Computed values

r2SCAN run on thortveitite-type Ca2As2O7 in C2/m finished: Pugh's ductility index (B/G) = 2.28, P-wave velocity V_P = 6.25 km/s, transverse sound velocity = 3.29 km/s, average acoustic velocity = 3.68 km/s, Debye temperature (Θ_D) = 450 K, minimum lattice thermal conductivity κ_min = 1.2 W/(m·K)
r2SCAN run on Ag2MgF8 in No. 14 finished: Pugh's ductility index (B/G) = 1.81, P-wave velocity V_P = 3.59 km/s, transverse sound velocity = 2.03 km/s, average acoustic velocity = 2.25 km/s, Debye temperature (Θ_D) = 283 K, minimum lattice thermal conductivity κ_min = 0.76 W/(m·K)
r2SCAN+U run on mullite-type Bi2Fe4O9 finished: Pugh's ductility index (B/G) = 1.96, P-wave velocity V_P = 4.85 km/s, transverse sound velocity = 2.67 km/s, average acoustic velocity = 2.98 km/s, Debye temperature (Θ_D) = 371 K, minimum lattice thermal conductivity κ_min = 0.99 W/(m·K)
r2SCAN+rVV10 run on C3H4AgN3 in Pna21 finished: Pugh's ductility index (B/G) = 3.21, P-wave velocity V_P = 3.89 km/s, transverse sound velocity = 1.83 km/s, average acoustic velocity = 2.06 km/s, Debye temperature (Θ_D) = 287 K, minimum lattice thermal conductivity κ_min = 0.92 W/(m·K)
r2SCAN run on CaNiCuGa in No. 160 (remark: metallic, and in good metals electrons carry most of the heat) finished: Pugh's ductility index (B/G) = 2.13, P-wave velocity V_P = 4.66 km/s, transverse sound velocity = 2.50 km/s, average acoustic velocity = 2.79 km/s, Debye temperature (Θ_D) = 316 K, minimum lattice thermal conductivity κ_min = 0.77 W/(m·K)
r2SCAN run on Sr2Rh3IrSn4 in P-4m2 (remark: metallic, and in good metals electrons carry most of the heat) finished: Pugh's ductility index (B/G) = 3.21, P-wave velocity V_P = 4.11 km/s, transverse sound velocity = 1.93 km/s, average acoustic velocity = 2.17 km/s, Debye temperature (Θ_D) = 230 K, minimum lattice thermal conductivity κ_min = 0.56 W/(m·K)
r2SCAN+rVV10 run on CH6MnN10 in No. 14 finished: Pugh's ductility index (B/G) = 2.17, P-wave velocity V_P = 4.36 km/s, transverse sound velocity = 2.33 km/s, average acoustic velocity = 2.61 km/s, Debye temperature (Θ_D) = 355 K, minimum lattice thermal conductivity κ_min = 1.1 W/(m·K)
r2SCAN run on Ca3Mg2Ga4 in No. 12 (remark: metallic, and in good metals electrons carry most of the heat) finished: Pugh's ductility index (B/G) = 1.44, P-wave velocity V_P = 4.87 km/s, transverse sound velocity = 2.92 km/s, average acoustic velocity = 3.24 km/s, Debye temperature (Θ_D) = 334 K, minimum lattice thermal conductivity κ_min = 0.72 W/(m·K)
r2SCAN run on Ba3ZnSn3 in No. 12 (remark: metallic, and in good metals electrons carry most of the heat) finished: Pugh's ductility index (B/G) = 1.62, P-wave velocity V_P = 3.25 km/s, transverse sound velocity = 1.89 km/s, average acoustic velocity = 2.10 km/s, Debye temperature (Θ_D) = 190 K, minimum lattice thermal conductivity κ_min = 0.36 W/(m·K)
r2SCAN run on HfTiIr2Cu2Ga2 in P-4m2 (remark: metallic, and in good metals electrons carry most of the heat) finished: Pugh's ductility index (B/G) = 5.26, P-wave velocity V_P = 4.38 km/s, transverse sound velocity = 1.70 km/s, average acoustic velocity = 1.93 km/s, Debye temperature (Θ_D) = 235 K, minimum lattice thermal conductivity κ_min = 0.72 W/(m·K)
r2SCAN+rVV10 run on Ba2InGaS5 in No. 36 finished: Pugh's ductility index (B/G) = 2.45, P-wave velocity V_P = 4.06 km/s, transverse sound velocity = 2.09 km/s, average acoustic velocity = 2.34 km/s, Debye temperature (Θ_D) = 237 K, minimum lattice thermal conductivity κ_min = 0.53 W/(m·K)
r2SCAN run on ScMn2GeC in No. 63 (remark: metallic, and in good metals electrons carry most of the heat) finished: Pugh's ductility index (B/G) = 1.78, P-wave velocity V_P = 5.70 km/s, transverse sound velocity = 3.23 km/s, average acoustic velocity = 3.59 km/s, Debye temperature (Θ_D) = 446 K, minimum lattice thermal conductivity κ_min = 1.2 W/(m·K)
r2SCAN run on BeO in Pm-3n finished: Pugh's ductility index (B/G) = 1.85, P-wave velocity V_P = 11.2 km/s, transverse sound velocity = 6.26 km/s, average acoustic velocity = 6.97 km/s, Debye temperature (Θ_D) = 1023 K, minimum lattice thermal conductivity κ_min = 3.2 W/(m·K); vs experiment: BeO (P63mc): longitudinal speed of sound = 11636 m/s, or 11.636 km/s (ceramic, 99.5% pure, density 2.86 g/cm3, goniometric acoustic velocity), transverse speed of sound = 7.03 km/s (ceramic, sample density 2.84 g/cm3, not fully dense), Debye temperature = 1173 K (approximate)
r2SCAN run on Ti6AuGa5 in No. 71 (remark: metallic, and in good metals electrons carry most of the heat) finished: Pugh's ductility index (B/G) = 1.74, P-wave velocity V_P = 5.51 km/s, transverse sound velocity = 3.15 km/s, average acoustic velocity = 3.50 km/s, Debye temperature (Θ_D) = 415 K, minimum lattice thermal conductivity κ_min = 1.0 W/(m·K)
r2SCAN run on Nb2Co2Pt in No. 127 (remark: metallic, and in good metals electrons carry most of the heat) finished: Pugh's ductility index (B/G) = 2.08, P-wave velocity V_P = 5.61 km/s, transverse sound velocity = 3.04 km/s, average acoustic velocity = 3.39 km/s, Debye temperature (Θ_D) = 417 K, minimum lattice thermal conductivity κ_min = 1.1 W/(m·K)
r2SCAN+rVV10 run on C4H9N4Sb in No. 2 finished: Pugh's ductility index (B/G) = 1.99, P-wave velocity V_P = 2.86 km/s, transverse sound velocity = 1.57 km/s, average acoustic velocity = 1.75 km/s, Debye temperature (Θ_D) = 240 K, minimum lattice thermal conductivity κ_min = 0.71 W/(m·K)
r2SCAN+rVV10 run on MgS2O6F2 in No. 147 finished: Pugh's ductility index (B/G) = 1.22, P-wave velocity V_P = 4.29 km/s, transverse sound velocity = 2.69 km/s, average acoustic velocity = 2.96 km/s, Debye temperature (Θ_D) = 375 K, minimum lattice thermal conductivity κ_min = 0.97 W/(m·K)
r2SCAN run on Ca2PtGa3 in P63/mmc (remark: metallic, and in good metals electrons carry most of the heat) finished: Pugh's ductility index (B/G) = 1.52, P-wave velocity V_P = 4.64 km/s, transverse sound velocity = 2.74 km/s, average acoustic velocity = 3.04 km/s, Debye temperature (Θ_D) = 338 K, minimum lattice thermal conductivity κ_min = 0.79 W/(m·K)
r2SCAN run on Ba4LaRu3O12 in No. 12 finished: Pugh's ductility index (B/G) = 3.05, P-wave velocity V_P = 4.92 km/s, transverse sound velocity = 2.35 km/s, average acoustic velocity = 2.64 km/s, Debye temperature (Θ_D) = 318 K, minimum lattice thermal conductivity κ_min = 0.87 W/(m·K)
r2SCAN+rVV10 run on La6GeTe5 in No. 12 (remark: metallic, and in good metals electrons carry most of the heat) finished: Pugh's ductility index (B/G) = 1.95, P-wave velocity V_P = 3.94 km/s, transverse sound velocity = 2.18 km/s, average acoustic velocity = 2.43 km/s, Debye temperature (Θ_D) = 224 K, minimum lattice thermal conductivity κ_min = 0.45 W/(m·K)
r2SCAN run on La6AlBi in No. 123 (remark: metallic, and in good metals electrons carry most of the heat) finished: Pugh's ductility index (B/G) = 2.03, P-wave velocity V_P = 3.14 km/s, transverse sound velocity = 1.71 km/s, average acoustic velocity = 1.91 km/s, Debye temperature (Θ_D) = 179 K, minimum lattice thermal conductivity κ_min = 0.36 W/(m·K)
r2SCAN run on RhP3O9 in No. 2 finished: Pugh's ductility index (B/G) = 0.82, P-wave velocity V_P = 4.73 km/s, transverse sound velocity = 3.22 km/s, average acoustic velocity = 3.51 km/s, Debye temperature (Θ_D) = 436 K, minimum lattice thermal conductivity κ_min = 1.1 W/(m·K)
r2SCAN run on Sc4CoGa3 in No. 123 (remark: metallic, and in good metals electrons carry most of the heat) finished: Pugh's ductility index (B/G) = 1.75, P-wave velocity V_P = 5.47 km/s, transverse sound velocity = 3.12 km/s, average acoustic velocity = 3.46 km/s, Debye temperature (Θ_D) = 394 K, minimum lattice thermal conductivity κ_min = 0.95 W/(m·K)
r2SCAN run on Rh4B3 in No. 166 (remark: metallic, and in good metals electrons carry most of the heat) finished: Pugh's ductility index (B/G) = 2.90, P-wave velocity V_P = 6.38 km/s, transverse sound velocity = 3.10 km/s, average acoustic velocity = 3.48 km/s, Debye temperature (Θ_D) = 467 K, minimum lattice thermal conductivity κ_min = 1.4 W/(m·K)